DFT results

r2SCAN+rVV10 run on silanol-terminated SiO2(101) in the α-cristobalite structure, α_OH = 4.9 OH/nm² (single silanols only), reaction Hf-O-H* + Zr(NMe2)4 → Hf-O-Zr(NMe2)3* + HNMe2 (next cycle's ligand exchange; following O-H* + HfCl4 → O-HfCl3* + HCl and then O-HfCl3* + H2O → O-HfCl2(OH)* + HCl and then O-HfCl2(OH)* + H2O → O-HfCl(OH)2* + HCl and then O-HfCl(OH)2* + H2O → O-Hf(OH)3* + HCl; the grafted Hf is bonded to one O and one OH of the surface), periodic surface cell, 1.63 nm² (remark: this method missed its lab check on barriers) finished: activation energy with respect to the adsorbed reactant = 0.19 eV, transition-state energy relative to the separated reactants = -2.01 eV, E_a,rev (from adsorbed products) = 0.99 eV, maximum uphill energy along the full pathway through desorption, from any state to any later one = 1.38 eV
r2SCAN on r2SCAN+rVV10 geometries run on HfO2 with an amorphous structure, reaction Hf-O + H2 → Hf-H + H-O of one molecule with one Hf-O bond, single typical site: bond length 2.2 Å, Hf under attack with 8 O neighbors, departing O with 3 Hf neighbors and angles to the bond of 103° and 144° (remark: barely checked against measurements; a learned potential made the glass; other bonds change too; probably about 0.2 eV too low, to judge by coupled cluster on molecules; the search is unsure in glasses with a metal; includes the molecule's move from another atom, where it may react more easily; the attacked bond doesn't fully break; a higher saddle may lie on the way) finished: activation energy E_a from the lowest-energy pre-reaction state at the bond = 2.25 eV
ωB97M-V//r2SCAN+rVV10 run on H-covered Si(001)-2×1, strained by +3.0% in its plane, reaction Si2H6(g) + H* → SiH3* + SiH4(g) (exchange with a surface group; the molecule's Si atom gives one of its own H atoms to the leaving group, and takes the surface's) at a surface Si atom, 2.51 nm² cell (remark: not checked against measurements) finished: activation energy with respect to the adsorbed reactant = 1.87 eV, transition-state energy relative to the separated reactants = 1.35 eV, E_a,rev (from adsorbed products) = 1.97 eV, maximum uphill energy along the full pathway through desorption, from any state to any later one = 1.87 eV
rev-vdW-DF2//r2SCAN+rVV10 run on hydroxylated wurtzite ZnO(0001) (5.6 bridging OH/nm²), reaction O-H* + HfCl4 → O-HfCl3* + HCl, simulation cell cross-section 1.08 nm² (remark: r2SCAN+rVV10 missed its lab check on barriers; includes a rearrangement of the surface; other bonds change too; the polar slab has an unscreened field) finished: energy barrier with respect to the adsorbed state = 0.94 eV
rev-vdW-DF2//r2SCAN+rVV10 run on otherwise H-passivated Ge(110) surface, reaction SnH3* → SnH* + H2(g) (elimination from an adsorbed fragment; the group's H leaves with one of its own H atoms) at two bonded surface atoms (Ge-SnH3 and Ge-H), periodic surface cell, 1.36 nm² (remark: not checked against measurements; a higher saddle may lie on the way; the surface rearranged as it relaxed) finished: E_act = 1.28 eV, E_a,rev (from adsorbed products) = 1.15 eV
rev-vdW-DF2//r2SCAN+rVV10 run on bare TiN(100) slab, reaction SiMe3(NEt2) → SiMe3* + NEt2* (SiMe3(NEt2) = (diethylamino)trimethylsilane), simulation cell cross-section 1.16 nm² (remark: r2SCAN+rVV10 missed its lab check on barriers) finished: energy barrier with respect to the adsorbed state = 1.42 eV, transition-state energy relative to the separated reactants = 0.63 eV
RPBE//r2SCAN+rVV10 run on bare Cu(100), reaction SiMe3(NMe2) → SiMe3* + NMe2* (SiMe3(NMe2) = (dimethylamino)trimethylsilane), 1.01 nm² cell (remark: r2SCAN+rVV10 missed its lab check on barriers; a lower path may exist) finished: energy barrier with respect to the adsorbed state = 2.05 eV, transition-state energy relative to the separated reactants = 2.72 eV
RPBE//r2SCAN+rVV10 run on β-Ga2O3(010), hydroxylated, terminal OH 5.8 nm⁻², bridging OH 5.8 nm⁻², reaction O-H* + GaMe3 → O-GaMe2* + CH4 (first ligand exchange), periodic surface cell, 1.37 nm² (remark: r2SCAN+rVV10 missed its lab check on barriers) finished: activation energy with respect to the adsorbed reactant = 0.88 eV, transition-state energy relative to the separated reactants = 0.99 eV, E_a,rev (from adsorbed products) = 1.72 eV, maximum uphill energy along the full pathway through desorption, from any state to any later one = 0.99 eV
RPBE//r2SCAN+rVV10 run on 4H-SiC(000-1) with bilayer-height steps and H termination away from the reaction site, reaction NH2* → NH* + H* (decomposition of an adsorbed fragment; the group's H moves to a surface Si atom that is two bonds from its site) at two neighbouring atoms of a step's edge (Si-NH2 and bare Si), periodic surface cell, 2.62 nm² (remark: r2SCAN+rVV10 missed its lab check on barriers) finished: E_act = 1.65 eV, reverse barrier height E_b,rev = 0.68 eV
r2SCAN+rVV10 run on model Ru native oxide: disordered RuO2 overlayer on Ru(0001), 3.8 OH per nm², reaction O-H* + MoOCl4 → O-MoOCl3* + HCl, simulation cell cross-section 1.57 nm² (remark: this method missed its lab check on barriers; includes a rearrangement of the surface; its electronic state is in doubt; one patch of a glass that a learned potential made; other bonds change too) finished: energy barrier with respect to the adsorbed state = 0.86 eV
RPBE//r2SCAN+rVV10 run on otherwise clean Si(001)-2×1, reaction CH3* + H* → CH4(g) (recombinative desorption) at the two atoms of one dimer (Si-CH3 and Ge-H), 2.36 nm² cell (remark: r2SCAN+rVV10 missed its lab check on barriers; a higher saddle may lie on the way; other bonds change too; the surface rearranged as it relaxed) finished: E_act = 2.14 eV, E_a,rev (from adsorbed products) = 1.26 eV
optB88-vdW//r2SCAN+rVV10 run on hydroxylated m-ZrO2(-111) with 4.5 × 10¹⁴ bridging OH/cm², reaction O-H* + Ru(EtCp)(NC4H4) → O-Ru(EtCp)* + pyrrole (Ru(EtCp)(NC4H4) = (ethylcyclopentadienyl)(pyrrolyl)ruthenium), simulation cell cross-section 1.33 nm² (remark: r2SCAN+rVV10 missed its lab check on barriers; a higher saddle may lie on the way; a lower path may exist) finished: energy barrier with respect to the adsorbed state = 1.53 eV, transition-state energy relative to the separated reactants = -0.18 eV